Relaxed structures from a DFT study of Si at the coincidence interface of Ir(111) with Ti(0001)

They can include metastable forms and reference structures, such as a clean host or a free molecule. Learned potentials proposed many of the starting structures, and made any amorphous part.

A slab (Ir96SiTi52, net moment 11.7 μB), relaxed in r2SCAN with the first 29 atoms held:
149
Lattice="10.8748 0 0 -5.4374 9.4178 0 0 0 33.02" pbc="T T F"
Ti -0.003 6.283 13.247
Ti 9.043 0.296 13.292
Ti 1.164 1.442 13.292
Ti 4.13 2.063 13.284
Ti 7.022 2.554 13.284
Ti -1.007 3.311 13.296
Ti 2.098 4.223 13.311
Ti 5.151 4.813 13.284
Ti -2.836 5.494 13.311
Ti 3.072 6.899 13.296
Ti 6.096 7.692 13.292
Ti -2.074 8.638 13.296
Ti 0.731 9.131 13.311
Ir 4.12 0.722 15.404
Ir 6.867 0.849 15.409
Ir 2.732 3.05 15.409
Ir 5.435 3.143 15.382
Ir 0.083 3.153 15.443
Ir 8.189 3.216 15.404
Ir -1.328 5.503 15.405
Ir 1.335 5.525 15.405
Ir 3.995 5.492 15.404
Ir 6.705 5.531 15.409
Ir -2.756 7.773 15.443
Ir -0.016 7.82 15.405
Ir 2.665 7.922 15.443
Ir 1.378 0.697 15.53
Ir 9.582 0.853 15.53
Ir 5.344 7.88 15.53
Si 3.139 6.448 5.125
Ti 2.543 8.666 6.324
Ti 3.666 3.997 6.45
Ti 0.831 2.859 6.478
Ti -1.379 5.031 6.507
Ti -0.422 8.02 6.476
Ti -5.408 9.401 6.496
Ti 2.852 0.826 6.557
Ti 5.834 1.465 6.602
Ti 8.818 2.08 6.573
Ti 6.653 4.224 6.559
Ti -3.191 7.316 6.575
Ti 1.372 5.736 6.672
Ti 4.97 6.55 6.75
Ti 4.133 2.039 8.637
Ti -0.809 3.429 8.649
Ti 2.944 6.971 8.609
Ti 0.939 9.067 8.62
Ti 9.225 0.323 8.658
Ti 1.126 1.255 8.708
Ti 7.191 2.619 8.739
Ti 2.049 4.02 8.707
Ti -3.042 5.548 8.667
Ti -0.227 6.346 8.725
Ti -1.979 8.597 8.688
Ti 5.038 4.719 8.772
Ti 6.032 7.886 8.789
Ti 1.7 5.836 10.934
Ti 2.856 0.772 11.032
Ti 5.783 1.409 11.015
Ti 8.822 2.09 11.031
Ti 0.816 2.985 11.036
Ti -1.281 4.999 11.007
Ti 4.632 6.564 10.978
Ti -3.223 7.198 11.015
Ti -0.452 8.012 11.017
Ti 2.449 8.649 10.977
Ti -0.001 0.011 11.095
Ti 3.74 3.653 11.053
Ti 6.75 4.324 11.066
Ir 5.451 0.017 17.703
Ir 8.163 0.048 17.727
Ir 1.39 2.331 17.727
Ir 4.093 2.348 17.708
Ir -1.35 2.399 17.729
Ir 6.795 2.38 17.707
Ir 0.018 4.713 17.701
Ir 2.72 4.694 17.704
Ir 5.417 4.704 17.707
Ir 8.135 4.721 17.704
Ir -1.373 7.051 17.701
Ir 1.348 7.086 17.701
Ir 4.036 7.058 17.729
Ir 6.754 7.054 17.727
Ir -2.692 9.392 17.729
Ir -0.002 0.004 17.76
Ir 0.003 1.578 19.936
Ir 2.73 1.56 19.926
Ir 5.446 1.572 19.921
Ir 8.161 1.592 19.927
Ir -1.359 3.943 19.923
Ir 1.359 3.922 19.923
Ir 4.071 3.921 19.92
Ir 6.792 3.937 19.921
Ir -2.725 6.286 19.924
Ir -0.001 6.283 19.921
Ir 2.703 6.276 19.923
Ir 5.418 6.28 19.927
Ir -4.077 8.632 19.936
Ir -1.347 8.628 19.923
Ir 1.365 8.64 19.924
Ir 4.071 8.639 19.936
Ir 4.08 0.789 22.147
Ir 6.796 0.789 22.147
Ir 2.717 3.143 22.148
Ir 5.436 3.143 22.141
Ir 8.153 3.146 22.147
Ir 4.076 5.495 22.147
Ir 6.795 5.498 22.148
Ir 1.361 0.788 22.152
Ir 9.513 0.791 22.152
Ir -0.001 3.147 22.151
Ir -1.36 5.498 22.151
Ir 1.357 5.498 22.151
Ir 5.435 7.85 22.152
Ir -2.717 7.85 22.151
Ir -0.001 7.852 22.151
Ir 2.714 7.85 22.151
Ir -0.001 0.005 24.358
Ir 2.72 0.003 24.358
Ir 5.438 0.004 24.359
Ir 8.154 0.005 24.359
Ir -1.361 2.361 24.358
Ir 1.359 2.358 24.359
Ir 4.078 2.357 24.357
Ir 6.795 2.36 24.357
Ir -2.721 4.715 24.359
Ir -0.002 4.714 24.361
Ir 2.717 4.711 24.359
Ir 5.434 4.712 24.357
Ir -4.08 7.067 24.359
Ir -1.359 7.067 24.361
Ir 1.358 7.067 24.361
Ir 4.075 7.066 24.358
Ir 0 1.574 26.53
Ir 2.718 1.573 26.529
Ir 5.439 1.574 26.529
Ir 8.157 1.574 26.529
Ir -1.362 3.929 26.531
Ir 1.357 3.927 26.531
Ir 4.077 3.926 26.529
Ir 6.795 3.93 26.529
Ir -2.72 6.286 26.532
Ir -0.001 6.283 26.532
Ir 2.719 6.28 26.531
Ir 5.436 6.283 26.529
Ir -4.078 8.637 26.529
Ir -1.359 8.639 26.531
Ir 1.361 8.636 26.532
Ir 4.078 8.636 26.53

A slab (Ir96SiTi52, net moment 11.9 μB), relaxed in r2SCAN with the first 29 atoms held:
149
Lattice="10.8748 0 0 -5.4374 9.4178 0 0 0 33.02" pbc="T T F"
Ti -0.003 6.283 13.247
Ti 9.043 0.296 13.292
Ti 1.164 1.442 13.292
Ti 4.13 2.063 13.284
Ti 7.022 2.554 13.284
Ti -1.007 3.311 13.296
Ti 2.098 4.223 13.311
Ti 5.151 4.813 13.284
Ti -2.836 5.494 13.311
Ti 3.072 6.899 13.296
Ti 6.096 7.692 13.292
Ti -2.074 8.638 13.296
Ti 0.731 9.131 13.311
Ir 4.12 0.722 15.404
Ir 6.867 0.849 15.409
Ir 2.732 3.05 15.409
Ir 5.435 3.143 15.382
Ir 0.083 3.153 15.443
Ir 8.189 3.216 15.404
Ir -1.328 5.503 15.405
Ir 1.335 5.525 15.405
Ir 3.995 5.492 15.404
Ir 6.705 5.531 15.409
Ir -2.756 7.773 15.443
Ir -0.016 7.82 15.405
Ir 2.665 7.922 15.443
Ir 1.378 0.697 15.53
Ir 9.582 0.853 15.53
Ir 5.344 7.88 15.53
Si 5.444 5.289 5.107
Ti 3.804 3.696 6.345
Ti -3.607 6.99 6.41
Ti 0.104 0.023 6.532
Ti 5.805 1.434 6.509
Ti -1.226 5.106 6.477
Ti 1.668 5.85 6.478
Ti -0.465 7.888 6.519
Ti 2.88 0.746 6.595
Ti 8.885 2.079 6.551
Ti 0.877 2.968 6.555
Ti 2.405 8.802 6.57
Ti 6.912 4.125 6.696
Ti 4.428 6.792 6.754
Ti 4.197 2.054 8.645
Ti 2.195 4.187 8.628
Ti -2.143 8.401 8.608
Ti 9.291 0.363 8.698
Ti 1.181 1.297 8.735
Ti -0.909 3.431 8.657
Ti 5.061 4.843 8.656
Ti -2.85 5.622 8.703
Ti 0.021 6.201 8.678
Ti 0.696 9.191 8.68
Ti 7.173 2.438 8.753
Ti 2.757 7.06 8.765
Ti 5.984 7.837 8.759
Ti 2.897 0.733 11.006
Ti 8.846 2.112 11.041
Ti 0.85 3.02 11.001
Ti 3.765 3.689 11.019
Ti 6.734 4.33 10.996
Ti -1.242 5.025 11.02
Ti 1.683 5.83 11.022
Ti 4.645 6.559 10.979
Ti -3.266 7.213 11.017
Ti -0.473 7.958 10.993
Ti 2.405 8.719 11.018
Ti -0.001 0.013 11.095
Ti 5.782 1.418 11.061
Ir 5.451 0.017 17.704
Ir 8.162 0.047 17.727
Ir 1.389 2.331 17.727
Ir 4.093 2.348 17.707
Ir -1.35 2.399 17.728
Ir 6.795 2.379 17.708
Ir 0.018 4.713 17.701
Ir 2.72 4.693 17.704
Ir 5.417 4.704 17.707
Ir 8.134 4.721 17.704
Ir -1.373 7.051 17.701
Ir 1.348 7.086 17.701
Ir 4.036 7.058 17.73
Ir 6.754 7.053 17.728
Ir -2.692 9.392 17.729
Ir -0.002 0.004 17.76
Ir 0.003 1.578 19.936
Ir 2.73 1.56 19.926
Ir 5.446 1.572 19.921
Ir 8.162 1.592 19.927
Ir -1.359 3.943 19.922
Ir 1.359 3.921 19.924
Ir 4.071 3.921 19.92
Ir 6.793 3.937 19.921
Ir -2.725 6.286 19.924
Ir -0.001 6.283 19.921
Ir 2.703 6.276 19.923
Ir 5.418 6.28 19.927
Ir -4.077 8.632 19.935
Ir -1.347 8.628 19.923
Ir 1.365 8.64 19.924
Ir 4.071 8.639 19.936
Ir 4.08 0.789 22.147
Ir 6.796 0.789 22.148
Ir 2.717 3.143 22.148
Ir 5.436 3.143 22.141
Ir 8.153 3.146 22.147
Ir 4.076 5.495 22.147
Ir 6.795 5.498 22.147
Ir 1.361 0.788 22.151
Ir 9.513 0.791 22.152
Ir -0.001 3.147 22.151
Ir -1.36 5.498 22.151
Ir 1.357 5.498 22.151
Ir -2.717 7.85 22.152
Ir 5.435 7.85 22.152
Ir -0.001 7.851 22.151
Ir 2.714 7.85 22.151
Ir -0.001 0.005 24.358
Ir 2.72 0.003 24.358
Ir 5.438 0.004 24.359
Ir 8.155 0.005 24.359
Ir -1.361 2.361 24.358
Ir 1.359 2.358 24.359
Ir 4.078 2.357 24.357
Ir 6.795 2.36 24.357
Ir -2.721 4.715 24.359
Ir -0.002 4.714 24.361
Ir 2.716 4.711 24.359
Ir 5.434 4.712 24.357
Ir -4.08 7.067 24.359
Ir -1.359 7.067 24.361
Ir 1.358 7.066 24.361
Ir 4.075 7.066 24.358
Ir 0 1.574 26.53
Ir 2.718 1.573 26.529
Ir 5.439 1.574 26.529
Ir 8.157 1.574 26.529
Ir -1.362 3.929 26.531
Ir 1.357 3.927 26.531
Ir 4.077 3.926 26.529
Ir 6.795 3.929 26.529
Ir -2.719 6.285 26.532
Ir -0.001 6.283 26.532
Ir 2.719 6.28 26.531
Ir 5.436 6.283 26.529
Ir -4.078 8.637 26.529
Ir -1.358 8.639 26.531
Ir 1.362 8.636 26.532
Ir 4.078 8.636 26.53

A slab (Ir96SiTi52, net moment 11.6 μB), relaxed in r2SCAN with the first 29 atoms held:
149
Lattice="10.8748 0 0 -5.4374 9.4178 0 0 0 33.02" pbc="T T F"
Ti -0.003 6.283 13.247
Ti 9.043 0.296 13.292
Ti 1.164 1.442 13.292
Ti 4.13 2.063 13.284
Ti 7.022 2.554 13.284
Ti -1.007 3.311 13.296
Ti 2.098 4.223 13.311
Ti 5.151 4.813 13.284
Ti -2.836 5.494 13.311
Ti 3.072 6.899 13.296
Ti 6.096 7.692 13.292
Ti -2.074 8.638 13.296
Ti 0.731 9.131 13.311
Ir 4.12 0.722 15.404
Ir 6.867 0.849 15.409
Ir 2.732 3.05 15.409
Ir 5.435 3.143 15.382
Ir 0.083 3.153 15.443
Ir 8.189 3.216 15.404
Ir -1.328 5.503 15.405
Ir 1.335 5.525 15.405
Ir 3.995 5.492 15.404
Ir 6.705 5.531 15.409
Ir -2.756 7.773 15.443
Ir -0.016 7.82 15.405
Ir 2.665 7.922 15.443
Ir 1.378 0.697 15.53
Ir 9.582 0.853 15.53
Ir 5.344 7.88 15.53
Si -2.636 8.748 5.117
Ti -0.485 7.936 6.314
Ti -5.075 9.351 6.444
Ti 5.835 1.425 6.499
Ti 8.884 2.109 6.54
Ti 0.791 2.884 6.486
Ti -1.251 5.027 6.489
Ti 1.619 5.8 6.524
Ti 3.804 3.766 6.552
Ti 6.698 4.179 6.633
Ti 4.549 6.646 6.56
Ti -3.472 6.95 6.589
Ti 2.492 8.675 6.581
Ti 2.98 1.063 6.827
Ti 9.295 0.381 8.635
Ti 2.051 4.03 8.642
Ti -0.061 6.325 8.625
Ti -2.12 8.408 8.609
Ti 0.685 9.15 8.623
Ti 7.189 2.471 8.7
Ti -0.822 3.434 8.685
Ti 5.06 4.966 8.7
Ti -2.876 5.446 8.734
Ti 2.883 6.92 8.711
Ti 5.849 7.795 8.738
Ti 1.09 1.283 8.778
Ti 4.36 2.128 8.792
Ti 2.895 0.713 10.94
Ti 8.837 2.11 11.032
Ti 0.856 3.007 11.041
Ti 6.72 4.283 11.035
Ti -1.233 5.041 11.017
Ti 1.665 5.818 10.994
Ti -3.29 7.206 10.982
Ti -0.48 7.974 10.97
Ti 2.422 8.685 10.977
Ti 5.849 1.408 11.066
Ti 3.741 3.74 11.057
Ti 4.644 6.57 11.056
Ti 5.413 9.414 11.084
Ir 5.451 0.017 17.704
Ir 8.162 0.047 17.727
Ir 1.389 2.331 17.728
Ir 4.093 2.348 17.708
Ir -1.35 2.399 17.729
Ir 6.795 2.379 17.707
Ir 0.018 4.713 17.701
Ir 2.72 4.693 17.704
Ir 5.417 4.704 17.708
Ir 8.135 4.72 17.704
Ir -1.373 7.051 17.701
Ir 1.347 7.086 17.701
Ir 4.035 7.058 17.73
Ir 6.754 7.054 17.727
Ir -2.692 9.392 17.729
Ir -0.001 0.004 17.76
Ir 0.003 1.578 19.936
Ir 2.73 1.559 19.926
Ir 5.445 1.572 19.921
Ir 8.161 1.591 19.927
Ir -1.359 3.943 19.922
Ir 1.359 3.922 19.924
Ir 4.071 3.921 19.92
Ir 6.792 3.937 19.921
Ir -2.726 6.286 19.924
Ir -0.001 6.283 19.921
Ir 2.703 6.276 19.923
Ir 5.418 6.28 19.927
Ir -4.077 8.631 19.936
Ir -1.347 8.628 19.923
Ir 1.365 8.64 19.924
Ir 4.071 8.639 19.936
Ir 4.08 0.789 22.147
Ir 6.796 0.789 22.148
Ir 2.717 3.143 22.148
Ir 5.436 3.143 22.142
Ir 8.153 3.146 22.147
Ir 4.076 5.495 22.148
Ir 6.795 5.498 22.148
Ir 1.361 0.788 22.151
Ir 9.513 0.791 22.152
Ir -0.001 3.147 22.151
Ir -1.36 5.498 22.151
Ir 1.357 5.498 22.151
Ir -2.717 7.85 22.152
Ir 5.435 7.85 22.152
Ir -0.001 7.851 22.151
Ir 2.714 7.85 22.152
Ir -0.001 0.005 24.358
Ir 2.72 0.003 24.358
Ir 5.438 0.004 24.359
Ir 8.155 0.005 24.359
Ir -1.361 2.361 24.358
Ir 1.359 2.358 24.359
Ir 4.078 2.357 24.357
Ir 6.795 2.36 24.357
Ir -2.721 4.715 24.359
Ir -0.002 4.714 24.361
Ir 2.717 4.711 24.359
Ir 5.434 4.712 24.357
Ir -4.08 7.067 24.359
Ir -1.359 7.067 24.361
Ir 1.358 7.066 24.361
Ir 4.075 7.066 24.358
Ir 0 1.573 26.53
Ir 2.718 1.573 26.529
Ir 5.439 1.574 26.529
Ir 8.157 1.574 26.529
Ir -1.362 3.929 26.531
Ir 1.357 3.927 26.531
Ir 4.077 3.926 26.529
Ir 6.795 3.929 26.529
Ir -2.72 6.285 26.532
Ir 0 6.283 26.532
Ir 2.719 6.28 26.531
Ir 5.436 6.283 26.529
Ir -4.079 8.637 26.529
Ir -1.358 8.639 26.531
Ir 1.361 8.636 26.532
Ir 4.078 8.636 26.53

A slab (Ir96SiTi52, net moment 11.9 μB), relaxed in r2SCAN with the first 29 atoms held:
149
Lattice="10.8748 0 0 -5.4374 9.4178 0 0 0 33.02" pbc="T T F"
Ti -0.003 6.283 13.247
Ti 9.043 0.296 13.292
Ti 1.164 1.442 13.292
Ti 4.13 2.063 13.284
Ti 7.022 2.554 13.284
Ti -1.007 3.311 13.296
Ti 2.098 4.223 13.311
Ti 5.151 4.813 13.284
Ti -2.836 5.494 13.311
Ti 3.072 6.899 13.296
Ti 6.096 7.692 13.292
Ti -2.074 8.638 13.296
Ti 0.731 9.131 13.311
Ir 4.12 0.722 15.404
Ir 6.867 0.849 15.409
Ir 2.732 3.05 15.409
Ir 5.435 3.143 15.382
Ir 0.083 3.153 15.443
Ir 8.189 3.216 15.404
Ir -1.328 5.503 15.405
Ir 1.335 5.525 15.405
Ir 3.995 5.492 15.404
Ir 6.705 5.531 15.409
Ir -2.756 7.773 15.443
Ir -0.016 7.82 15.405
Ir 2.665 7.922 15.443
Ir 1.378 0.697 15.53
Ir 9.582 0.853 15.53
Ir 5.344 7.88 15.53
Si 5.233 7.898 5.058
Ti -3.436 7.264 6.304
Ti 2.881 8.618 6.409
Ti 2.955 0.735 6.493
Ti 5.936 1.463 6.538
Ti 8.732 2.167 6.503
Ti 0.856 3.045 6.523
Ti 6.677 4.309 6.512
Ti -1.327 5.095 6.541
Ti 1.622 5.895 6.518
Ti 3.752 3.504 6.59
Ti -0.405 7.948 6.577
Ti 0.08 0.303 6.678
Ti 4.515 6.256 6.732
Ti -0.862 3.329 8.647
Ti -3.037 5.656 8.62
Ti -2.201 8.442 8.615
Ti 0.947 9.158 8.601
Ti 9.147 0.512 8.734
Ti 1.384 1.373 8.742
Ti 4.23 1.807 8.698
Ti 7.167 2.704 8.71
Ti 2.128 4.221 8.673
Ti -0.035 6.209 8.706
Ti 2.836 7.055 8.731
Ti 5.867 7.788 8.661
Ti 5.065 4.671 8.784
Ti 0.009 0.004 11.035
Ti 2.897 0.73 11.049
Ti 5.841 1.419 11.043
Ti 0.825 3.022 11.018
Ti -1.286 5.03 10.987
Ti 1.694 5.83 11.023
Ti 4.64 6.565 10.982
Ti -3.306 7.209 10.979
Ti -0.458 8.01 10.959
Ti 2.428 8.68 11.015
Ti 8.806 2.141 11.059
Ti 3.731 3.627 11.053
Ti 6.754 4.327 11.067
Ir 5.451 0.018 17.704
Ir 8.162 0.047 17.727
Ir 1.389 2.331 17.727
Ir 4.093 2.348 17.708
Ir -1.35 2.399 17.729
Ir 6.795 2.379 17.708
Ir 0.018 4.713 17.701
Ir 2.72 4.693 17.704
Ir 5.417 4.704 17.707
Ir 8.135 4.721 17.704
Ir -1.373 7.051 17.701
Ir 1.348 7.087 17.701
Ir 4.036 7.059 17.729
Ir 6.754 7.054 17.727
Ir -2.693 9.392 17.73
Ir -0.002 0.004 17.76
Ir 0.004 1.578 19.935
Ir 2.73 1.56 19.927
Ir 5.446 1.572 19.921
Ir 8.162 1.592 19.927
Ir -1.359 3.944 19.923
Ir 1.359 3.922 19.924
Ir 4.071 3.922 19.92
Ir 6.793 3.937 19.921
Ir -2.725 6.287 19.924
Ir -0.001 6.283 19.92
Ir 2.703 6.277 19.923
Ir 5.418 6.28 19.927
Ir -4.077 8.632 19.936
Ir -1.347 8.628 19.923
Ir 1.365 8.64 19.924
Ir 4.072 8.639 19.936
Ir 4.08 0.789 22.147
Ir 6.796 0.789 22.148
Ir 2.717 3.143 22.148
Ir 5.436 3.143 22.141
Ir 8.153 3.146 22.147
Ir 4.076 5.496 22.147
Ir 6.795 5.498 22.148
Ir 1.361 0.789 22.152
Ir 9.513 0.791 22.152
Ir -0.001 3.147 22.151
Ir -1.36 5.498 22.151
Ir 1.357 5.498 22.151
Ir 5.435 7.85 22.152
Ir -2.716 7.85 22.152
Ir -0.001 7.852 22.151
Ir 2.715 7.85 22.152
Ir -0.001 0.005 24.358
Ir 2.72 0.003 24.358
Ir 5.438 0.004 24.359
Ir 8.155 0.006 24.359
Ir -1.361 2.361 24.358
Ir 1.359 2.359 24.359
Ir 4.078 2.358 24.357
Ir 6.796 2.361 24.357
Ir -2.721 4.715 24.359
Ir -0.001 4.714 24.361
Ir 2.717 4.711 24.359
Ir 5.435 4.712 24.357
Ir -4.08 7.067 24.359
Ir -1.359 7.068 24.361
Ir 1.358 7.067 24.361
Ir 4.075 7.067 24.358
Ir 0 1.574 26.53
Ir 2.719 1.573 26.529
Ir 5.439 1.574 26.529
Ir 8.157 1.574 26.529
Ir -1.362 3.929 26.531
Ir 1.357 3.927 26.531
Ir 4.077 3.926 26.529
Ir 6.795 3.93 26.529
Ir -2.719 6.286 26.532
Ir 0 6.283 26.532
Ir 2.719 6.28 26.531
Ir 5.436 6.283 26.529
Ir -4.078 8.637 26.529
Ir -1.358 8.639 26.531
Ir 1.362 8.636 26.532
Ir 4.078 8.637 26.53

A slab (Ir96SiTi52, net moment 11.8 μB), relaxed in r2SCAN with the first 29 atoms held:
149
Lattice="10.8748 0 0 -5.4374 9.4178 0 0 0 33.02" pbc="T T F"
Ti -0.003 6.283 13.247
Ti 9.043 0.296 13.292
Ti 1.164 1.442 13.292
Ti 4.13 2.063 13.284
Ti 7.022 2.554 13.284
Ti -1.007 3.311 13.296
Ti 2.098 4.223 13.311
Ti 5.151 4.813 13.284
Ti -2.836 5.494 13.311
Ti 3.072 6.899 13.296
Ti 6.096 7.692 13.292
Ti -2.074 8.638 13.296
Ti 0.731 9.131 13.311
Ir 4.12 0.722 15.404
Ir 6.867 0.849 15.409
Ir 2.732 3.05 15.409
Ir 5.435 3.143 15.382
Ir 0.083 3.153 15.443
Ir 8.189 3.216 15.404
Ir -1.328 5.503 15.405
Ir 1.335 5.525 15.405
Ir 3.995 5.492 15.404
Ir 6.705 5.531 15.409
Ir -2.756 7.773 15.443
Ir -0.016 7.82 15.405
Ir 2.665 7.922 15.443
Ir 1.378 0.697 15.53
Ir 9.582 0.853 15.53
Ir 5.344 7.88 15.53
Si 6.545 2.81 5.115
Ti 8.727 2.156 6.354
Ti 10.804 0.007 6.545
Ti 2.837 0.845 6.547
Ti 4.143 3.546 6.451
Ti -1.224 5.056 6.469
Ti 1.778 5.805 6.51
Ti 4.576 6.536 6.502
Ti -3.325 7.385 6.506
Ti 2.494 8.682 6.481
Ti 0.826 2.9 6.604
Ti -0.444 7.807 6.585
Ti 5.685 1.145 6.698
Ti 6.788 4.635 6.729
Ti 7.072 2.628 8.638
Ti -1.004 3.374 8.636
Ti 2.198 4.098 8.609
Ti 9.118 0.517 8.652
Ti 1.174 1.15 8.736
Ti 4.962 4.9 8.747
Ti -2.751 5.754 8.727
Ti 0.074 6.115 8.673
Ti 2.986 7.064 8.681
Ti 5.874 7.691 8.663
Ti -2.056 8.588 8.666
Ti 0.891 9.008 8.748
Ti 4.074 1.98 8.758
Ti 5.811 1.423 11.006
Ti 8.771 2.127 11.008
Ti 0.84 3.007 10.965
Ti 6.752 4.319 10.984
Ti -1.222 5.03 11.016
Ti 1.729 5.827 10.993
Ti -3.303 7.262 11.021
Ti -0.484 7.927 10.99
Ti 2.455 8.659 11.033
Ti 2.862 0.744 11.057
Ti 3.743 3.687 11.054
Ti 4.648 6.573 11.062
Ti 5.395 9.41 11.073
Ir 5.451 0.018 17.704
Ir 8.162 0.048 17.728
Ir 1.389 2.331 17.727
Ir 4.092 2.348 17.707
Ir -1.35 2.399 17.729
Ir 6.795 2.38 17.708
Ir 0.018 4.713 17.701
Ir 2.72 4.694 17.704
Ir 5.417 4.704 17.707
Ir 8.134 4.721 17.704
Ir -1.373 7.051 17.701
Ir 1.348 7.087 17.701
Ir 4.036 7.059 17.729
Ir 6.754 7.054 17.727
Ir -2.692 9.392 17.729
Ir -0.002 0.004 17.759
Ir 0.003 1.578 19.935
Ir 2.73 1.56 19.926
Ir 5.445 1.573 19.921
Ir 8.161 1.592 19.927
Ir -1.359 3.944 19.923
Ir 1.358 3.922 19.924
Ir 4.071 3.922 19.921
Ir 6.792 3.937 19.921
Ir -2.726 6.287 19.924
Ir -0.001 6.283 19.921
Ir 2.703 6.277 19.923
Ir 5.418 6.28 19.927
Ir -4.077 8.632 19.936
Ir -1.348 8.629 19.923
Ir 1.364 8.641 19.924
Ir 4.072 8.64 19.936
Ir 4.079 0.789 22.147
Ir 6.796 0.789 22.147
Ir 2.717 3.143 22.148
Ir 5.436 3.143 22.141
Ir 8.153 3.146 22.147
Ir 4.075 5.496 22.147
Ir 6.795 5.499 22.147
Ir 1.361 0.789 22.151
Ir 9.513 0.791 22.152
Ir -0.002 3.147 22.151
Ir -1.36 5.498 22.151
Ir 1.357 5.498 22.151
Ir -2.717 7.85 22.152
Ir -0.001 7.852 22.151
Ir 2.714 7.85 22.152
Ir 5.435 7.85 22.152
Ir -0.001 0.005 24.358
Ir 2.719 0.004 24.358
Ir 5.438 0.005 24.359
Ir 8.154 0.006 24.359
Ir -1.361 2.362 24.358
Ir 1.359 2.359 24.359
Ir 4.078 2.358 24.357
Ir 6.795 2.361 24.357
Ir -2.722 4.715 24.359
Ir -0.002 4.714 24.361
Ir 2.716 4.712 24.359
Ir 5.434 4.712 24.357
Ir -4.08 7.067 24.359
Ir -1.359 7.068 24.361
Ir 1.357 7.067 24.361
Ir 4.075 7.067 24.358
Ir -0.001 1.574 26.53
Ir 2.718 1.573 26.529
Ir 5.439 1.574 26.529
Ir 8.156 1.574 26.529
Ir -1.362 3.929 26.531
Ir 1.357 3.927 26.531
Ir 4.077 3.926 26.529
Ir 6.795 3.93 26.529
Ir -2.72 6.286 26.532
Ir -0.001 6.283 26.532
Ir 2.719 6.281 26.531
Ir 5.436 6.283 26.529
Ir -4.079 8.638 26.529
Ir -1.359 8.639 26.531
Ir 1.361 8.636 26.532
Ir 4.077 8.637 26.53
